Computed values

With SevenNet-l3i5+D3(BJ) (machine-learned potential), we obtain for SrZrO3 (space group P4mm) a relative total energy (Pm-3m phase taken as zero) of -4.93 meV/atom. With MACE-MPA-0 (machine-learned potential), we obtain for cubic SnBaO<sub>3</sub> (space group Pm-3m) (initial space group R3m) a relative total energy (Pm-3m phase taken as zero) of 0.00 meV/atom. Calculations on tetragonal perovskite TiBaO<sub>3</sub> with r2SCAN meta-GGA (remark: doubtful: it includes the strain energy of another functional's geometry) yield a relative total energy (Pm-3m phase taken as zero) of -5.61 meV/atom. Calculations on Sn (space group Pmmn) with PET-OMat-S (machine-learned potential) yield a relative total energy (Pm-3m phase taken as zero) of -41.39 meV/atom. With PW91, we obtain for rhombohedral Bi (space group R-3m) (remark: doubtful: it includes the strain energy of another functional's geometry) a relative total energy (Pm-3m phase taken as zero) of -55.91 meV/atom. With LAK, we obtain for cubic PbZrO3 (space group Pm-3m) (started as Pmmm) (remark: doubtful: it includes the strain energy of another functional's geometry) a relative total energy (Pm-3m phase taken as zero) of -0.03 meV/atom. Calculations on cubic PbHfO3 (space group Pm-3m) (started as Pmmm) with DFT-LDA yield a relative total energy (Pm-3m phase taken as zero) of 0.00 meV/atom. Calculations on hexagonal YAlO3 (space group P63/mmc) with DFT (PBEsol) (remark: doubtful) yield a relative total energy (Pm-3m phase taken as zero) of -21.45 meV/atom.